Task: estimate the r2SCAN+rVV10 result for the short-circuited V/KNbO3/V heterostructure (tetragonal P4mm film, all layers (001)-oriented) (16 cation planes thick, ending in NbO2 below and KO above, bcc V strained to fit the film, abrupt single-domain model, polarized away from the top interface, at the interface that the polarization points toward) (remark: not checked against measurements; the electrode is strained by up to 5.8%).
Answer: 2D density of O(film)···V(electrode) close contacts 12.7 per nm², minimum distance between O in the film and V in the electrode 1.96 angstrom, ⟨d⟩ of O(film)–V(electrode) contacts 1.96 angstrom, 2D density of Nb(film)···V(electrode) close contacts 31.7 per nm², minimum distance between Nb in the film and V in the electrode 2.76 angstrom and ⟨d⟩ of Nb(film)–V(electrode) contacts 2.89 angstrom